Computed values

MoK12O6 (R-3) by r2SCAN, for the best-conducting or the mean polarisation -> energy of the lowest plasmon for the best-conducting or the mean polarisation 2.30 eV
TlO (R-3m) by r2SCAN meta-GGA -> shear modulus 28 GPa, Young's modulus 77 GPa